DFT results

crystal	case	functional	remark	result
TiN(100) (clean surface)	Mo(CO)6 adsorbed on a full inhibitor layer of trimethoxy(phenyl)silane (bound by SiPh(OMe)3 → SiC8H11O2* + CH3O*; 1.1 per nm²), 1.78 nm² cell	optB88-vdW//r²SCAN+rVV10	not checked against measurements	adsorption energy for molecular (undissociated) adsorption, negative if favourable -1.15 eV
adsorbate-free amorphous HfO2	reaction Hf(NMe2)4 → Hf(NMe2)3* + NMe2* (Hf(NMe2)4 = tetrakis(dimethylamido)hafnium) at a full inhibitor layer of aniline (bound by aniline → C6H6N* + H*; 1.7 per nm²), less one molecule per cell,, 1.19 nm² cell, gas at 10 Pa	transition-state theory on rev-vdW-DF2//r²SCAN+rVV10	not checked against measurements; from a constrained structure, not a true saddle; one patch of a glass that a learned potential made; other bonds change too; the constraint may raise the top; the reference layer relaxed to a lower form; with estimated vibrations	log10 of the reverse rate constant in s⁻¹ at 250 °C -5.2
bare W(110)	reaction SiH3(NSi2H6) → SiH2(NSi2H6)* + H* at a full inhibitor layer of aniline (bound by aniline → C6H6N* + ½ H2; 2.7 per nm²), 1.48 nm² cell, gas at 10 Pa	transition-state theory on optB88-vdW//r²SCAN+rVV10	not checked against measurements; from a constrained structure, not a true saddle; the inhibitors move aside, over an unknown barrier; the rate leaves out the wait in a deeper state, so may be far too fast; the top may be a constrained point on the way into the layer; with estimated vibrations	log10 of the net rate per site in s⁻¹ at 150 °C, ignoring competing reactions 3.9; log10 of the net rate per site in s⁻¹ at 250 °C, ignoring competing reactions 3.3; log10 of the net rate per site in s⁻¹ at 350 °C, ignoring competing reactions 2.8
clean Cu(110) surface	reaction [C6H6N]* + MoO2Cl2 → Cl* + [C6H6N]MoO2Cl at a full inhibitor layer of aniline (bound by aniline → C6H6N* + ½ H2; 3.7 per nm²), 1.08 nm² cell, gas at 10 Pa	transition-state theory on r²SCAN+rVV10	not checked against measurements; from a constrained structure, not a true saddle; the top may be a constrained point on the way into the layer; with estimated vibrations	Arrhenius activation energy E_a with the adsorbed state as initial state, T = 400 °C 0.44 eV; log10 of the prefactor of the reaction from the adsorbed state in s⁻¹ at 400 °C 12.2; log10 of the rate constant from the adsorbed state in s⁻¹ at 400 °C 8.9; log10 of the reaction probability per surface collision at 400 °C -2.9
amorphous SiO2 with 4.1 OH per nm²	tricarbonyl(trimethylenemethane)ruthenium adsorbed on a full inhibitor layer of phenol (bound by phenol + OH* → C6H5O* + H2O; 4.1 per nm²), less one molecule per cell,, 1.45 nm² cell, gas at 10 Pa	transition-state theory on optB88-vdW//r²SCAN+rVV10	not checked against measurements; one patch of a glass that a learned potential made; the slab has a lower form; with estimated vibrations	common logarithm of the fraction of sites occupied by the intact molecule at equilibrium at 250 °C, disregarding reactions -6.7
clean Ru(0001) surface	reaction C8H20NSi* → CH2* + C7H18NSi* at a full inhibitor layer of (tert-butyl)(dimethylamino)dimethylsilane (bound by SiMe2(tBu)(NMe2) → SiC8H20N* + ½ H2; 1.9 per nm²), 1.57 nm² cell	rev-vdW-DF2//r²SCAN+rVV10	r2SCAN+rVV10 missed its lab check on layers' densities and losses; other bonds change too; the products may lie far above their lowest places	reaction energy ΔE, products in the adsorbed state 0.26 eV